[DFT-r2SCAN] amorphous phase of In-Ga-Zn-O with 5:1:3 cation stoichiometry, O atom (bonded to 1 In and 2 Ga at 1.85 to 2.24 Å), defect-free, melt-quenched sample 3 (remark: such values missed their lab check; a learned potential made the glass): ¹⁷O quadrupolar coupling constant C_Q = -4.77 MHz, EFG asymmetry parameter η = 0.86
[LAK on r2SCAN geometries] amorphous Ga-Zn oxide (Ga:Zn = 1:2), O atom (bonded to 3 Ga; 2.31 Å from the defect) at interstitial H (charge -1; as a hydroxyl; nearest metals Ga at 2.3 Å, Zn at 2.4 Å, Ga at 2.7 Å, Ga at 2.8 Å and Zn at 2.9 Å) (remark: such values missed their lab check; a learned potential made the glass; metals trap two of the electrons, and in HSE06 such forms are almost never as stable as charge +1): ¹⁷O quadrupolar coupling constant C_Q = 5.06 MHz
[HSE06 on r2SCAN geometries] amorphous InGaZnO4, O atom (bonded to 1 In and 3 Zn; to 1 Ga and 3 Zn without the defect; 3.41 Å from the defect) at interstitial H (charge -1; as a hydroxyl; nearest metals Ga at 2.2 Å, Zn at 2.3 Å, Ga at 2.7 Å, Ga at 2.7 Å and In at 3.0 Å) (remark: such values missed their lab check; a learned potential made the glass; metals trap two of the electrons, and in HSE06 such forms are almost never as stable as charge +1): ¹⁷O quadrupolar coupling constant C_Q = -2.82 MHz
[DFT-r2SCAN] amorphous phase of In-Ga-Zn-O with 1:3:2 cation stoichiometry, O atom (bonded to 2 In and 1 Ga; 3.79 Å from the defect) at interstitial H (charge -1; as a hydroxyl; nearest metals Ga at 2.4 Å, Ga at 2.4 Å, In at 2.6 Å, In at 2.6 Å and Ga at 3.0 Å) (remark: such values missed their lab check; a learned potential made the glass; it may ionize in a larger cell; metals trap two of the electrons, and in HSE06 such forms are almost never as stable as charge +1): ¹⁷O quadrupolar coupling constant C_Q = 4.41 MHz, EFG asymmetry parameter η = 0.88